Calculated properties

formula	case	theory	remark	BE(Hf 4f7/2) relative to E_vac of the surface prior to adsorption (single-line experimental calibration) [eV]
bare monoclinic-phase HfO2 (-111) substrate	surface Hf atom (bonded to H and 6 O; 0.9 Å below the adsorbate-free surface's top heavy atom) beside intact adsorbed SiH(NMe2)3, adsorption density 0.76 nm⁻²	PBEsol ΔSCF on r2SCAN+rVV10 geometries	its lab check passed, but had no case like this; its calibration, in a metal, may not carry over; less sure for a transition metal in a compound	20.92